DFT results

KGd2N2 (I4/mmm)
functional: r²SCAN, from the elastic constants
longitudinal sound velocity vl (polycrystalline average): 3.76 km s⁻¹
S-wave velocity VS of the polycrystalline aggregate: 2.30 km s⁻¹
elastic Debye temperature: 237 K

GaTeBr (Pnnm)
functional: r²SCAN+D4
D_calc: 4.90 g/cm^3
formation energy with respect to competing phases: -48 meV per atom
experiment: GaTeBr (phase not stated): density 4.83 g/cm³

Li3Hg2Re3O12 (I-4m2)
functional: DFT-r2SCAN
magnetization M: 0.0 μB/atom

ordered MoTe1.5Se0.5 (R3m), compare: mixture
functional: DFT-PBE
V_atom (PBE): 27.83 Å^3/atom
formation energy (DFT-PBE): -0.364 eV per atom

LiHF2 (lithium bifluoride) (R-3m)
functional: DFT-HSE06
calculated bandgap energy: 10.6 eV

CaBe2N2 (Pnma)
functional: DFT-PBE
magnetization M: 0.0 μB/atom

tetragonal LiYO2
functional: DFT-r2SCAN
D_calc: 4.16 g/cm^3
formation energy with respect to competing phases: 32 meV per atom
cohesive energy (E_coh): 5.99 eV per atom
experiment: LiYO2 (phase not stated): density 4.12 g/cm³

Ra2YBiO6 (Fm-3m)
functional: r²SCANh
E_f: -2.6 eV per atom